DFT results

## rhombohedral VMnFe4Si2 (space group R-3m)
DFT-r2SCAN results
μ_0M (r2SCAN): 0.54 T

## rhombohedral Y3ThFe8 (space group R3m)
DFT-r2SCAN results
μ_0M (r2SCAN): 0.88 T
μ0H_a (r2SCAN, self-consistent): -6.211 T
(BH)max upper limit (r2SCAN, self-consistent): 0 kJ/m³
hardness parameter κ from self-consistent r2SCAN calculations: 0.00

## Co2GaAl (space group Fm-3m)
DFT-r2SCAN results
μ_0M (r2SCAN): 0.00 T

## rhombohedral Fe6CoSi (space group R-3m)
DFT-r2SCAN results
μ_0M (r2SCAN): 2.15 T
μ0H_a (r2SCAN, self-consistent): 1.2 T
(BH)max upper limit (r2SCAN, self-consistent): 923 kJ/m³
hardness parameter κ from self-consistent r2SCAN calculations: 0.52

## Ti2Mn4Al3 (space group I4/mmm)
DFT-r2SCAN results
μ_0M (r2SCAN): 0.00 T

## tetragonal MnNi2 (space group I41/amd)
DFT-r2SCAN results
μ_0M (r2SCAN): 1.66 T

## hexagonal Y6MnBi2 (space group P-62m)
DFT-r2SCAN results
μ_0M (r2SCAN): 0.06 T

## tetragonal SrFeC (space group P4/nmm)
DFT-r2SCAN results
μ_0M (r2SCAN): 0.00 T

## cubic Fe2ReAl (space group Fm-3m)
DFT-r2SCAN results
μ_0M (r2SCAN): 0.00 T

## tetragonal Fe3Ni2 (space group P4/mmm)
DFT-r2SCAN results
μ_0M (r2SCAN): 2.00 T

## tetragonal NaFe4B4 (space group P42/n)
DFT-r2SCAN results
μ_0M (r2SCAN): 0.00 T

## FeGa (space group R-3m)
DFT-r2SCAN results
μ_0M (r2SCAN): 1.04 T

## tetragonal FeCo5Ga2 (space group I4/mmm)
DFT-r2SCAN results
μ_0M (r2SCAN): 1.37 T

## Zr4Fe4Ge7 (space group I4/mmm)
DFT-r2SCAN results
μ_0M (r2SCAN): 0.00 T

## CuAl2-type FeGe2
DFT-r2SCAN results
μ_0M (r2SCAN): 0.00 T

## tetragonal FeZn (space group P4/mmm)
DFT-r2SCAN results
μ_0M (r2SCAN): 1.18 T